Calculated properties

We ran DFT-LDA on orthorhombic CoFe2Ir (space group Cmmm, #65) and found that its electronic density of states near the Fermi level (within about 0.2 eV) is 1.013 states/eV per atom, its spin polarization P close to the Fermi level is -10.90 % and its largest single-site spin moment (m_max) is 2.516 μB.
When Ni2GeSi (space group Pmn21) (on the lattice of Pd2GeSi) is calculated with DFT-LDA, the electronic density of states near the Fermi level (within about 0.2 eV) is 0.418 states/eV per atom.
When Ta2WGeSi4 (space group Pmm2) is calculated with GGA-PBE, the electronic density of states near the Fermi level (within about 0.2 eV) is 0.494 states/eV per atom.
When tetragonal IrO6W (space group P4/mmm, #123) (-1.2% [001] uniaxial strain) is calculated with GGA-PBE, the electronic density of states near the Fermi level (within about 0.2 eV) is 0.377 states/eV per atom.
When Ta2Nb4C3 (space group C2/m) (C2/m order with 39% unlike pairs) is calculated with r²SCAN, the electronic density of states near the Fermi level (within about 0.2 eV) is 0.274 states/eV per atom.
When cubic BaCd4La (space group F-43m, #216) is calculated with PBEsol+SOC, the electronic density of states near the Fermi level (within about 0.2 eV) is 0.679 states/eV per atom.
When tetragonal PtRu (space group P4/mmm, #123) (keeping the FeRu lattice) is calculated with GGA-PBE, the electronic density of states near the Fermi level (within about 0.2 eV) is 1.027 states/eV per atom and the mean carrier speed at the Fermi energy is 6.290 10⁵ m/s.
We ran GGA-PBEsol on orthorhombic GeNi (space group Pnma, #62) (-0.8% [100] uniaxial strain) and found that its electronic density of states near the Fermi level (within about 0.2 eV) is 0.280 states/eV per atom.